Calculated properties

crystal; symmetry; system; theory; work function φ [eV]
Hf3Ge2(1 0 1); P4/mbm; film thickness 9.7 Å; r2SCAN; 3.8
LaRhGa3(1 0 0); I4mm; film thickness 8.6 Å; PBEsol; 4.0